DFT results

Q: What does r2SCAN+rVV10 with HSE06 band edges give for the point defect Pt_i in monoclinic BiSbTe3 (P2/m, monoclinic) (ordered alloy, chemical potentials referenced to the elemental phases) (remark: an unsure finite-size correction; a lower state may be missing; not checked against measurements)?
A: The formation energy ΔEf with the Fermi level at the center of the bandgap is 0.57 eV and the q minimizing the formation energy E_f(q) at EF = Eg/2 above the VBM is 0.00 e.

Q: What does HSE give for the point defect C_i in cubic GaAl3P4 (P-43m, cubic) (ordered alloy, chemical potentials referenced to the elemental phases) (remark: a lower state may be missing; not checked against measurements)?
A: The formation energy ΔEf with the Fermi level at the center of the bandgap is 4.55 eV, the q minimizing the formation energy E_f(q) at EF = Eg/2 above the VBM is 0.00 e, the formation energy at the VBM for charge state +2 is 3.55 eV, the formation energy at the VBM for charge state +1 is 3.75 eV, the formation energy at the VBM for charge state 0 is 4.55 eV and the formation energy at the VBM for charge state -1 is 6.26 eV.

Task: estimate the rev-vdW-DF2 with HSE06 band edges result for the point defect Y_Al in cubic InAl3As4 (P-43m, cubic) (ordered alloy, chemical potentials referenced to the elemental phases) (remark: not checked against measurements).
Answer: formation energy ΔEf with the Fermi level at the center of the bandgap -0.15 eV and q minimizing the formation energy E_f(q) at EF = Eg/2 above the VBM 0.00 e

Task: estimate the r2SCAN with HSE06 band edges result for the point defect K_Ga in 3C-GaP (Δμi = 0 for all elements, relative to the elemental phases) (remark: not converged with the cell's size; not checked against measurements).
Answer: formation energy ΔEf with the Fermi level at the center of the bandgap 3.88 eV and q minimizing the formation energy E_f(q) at EF = Eg/2 above the VBM -1 e

Q: What does rev-vdW-DF2 with HSE06 band edges give for the point defect B_i in orthorhombic MgZnO2 (Pmc2_1, orthorhombic) (ordered alloy, chemical potentials referenced to the elemental phases) (remark: a lower state may be missing; an unsure finite-size correction; not checked against measurements)?
A: The formation energy ΔEf with the Fermi level at the center of the bandgap is -0.32 eV and the q minimizing the formation energy E_f(q) at EF = Eg/2 above the VBM is 3 e.

Task: estimate the HSE result for the point defect Rh_In in InSb-I (Δμi = 0 for all elements, relative to the elemental phases) (remark: an unsure finite-size correction; a hybrid suits this metal reservoir poorly; not checked against measurements).
Answer: formation energy ΔEf with the Fermi level at the center of the bandgap 1.27 eV, q minimizing the formation energy E_f(q) at EF = Eg/2 above the VBM 0.00 e and formation energy at the VBM for charge state 0 1.27 eV

Q: What does HSE give for interstitial Mn in Al8SbAs7 (F-43m) (an ordered alloy, with the pure elements as reservoirs) (remark: a lower state may be missing; a hybrid suits this metal reservoir poorly; not checked against measurements)?
A: The formation energy ΔEf with the Fermi level at the center of the bandgap is 0.84 eV, the q minimizing the formation energy E_f(q) at EF = Eg/2 above the VBM is 2 e, the formation energy at the VBM for charge state +2 is -0.82 eV and the formation energy at the VBM for charge state +1 is 0.37 eV.

Q: What does rev-vdW-DF2 with HSE06 band edges give for Nb on Zn's site in MgZn7Se8 (F-43m) (an ordered alloy, on the 4b site with 4 Se neighbours at a mean 2.47 Å, with the pure elements as reservoirs) (remark: not checked against measurements)?
A: The formation energy ΔEf with the Fermi level at the center of the bandgap is 1.94 eV and the q minimizing the formation energy E_f(q) at EF = Eg/2 above the VBM is 1 e.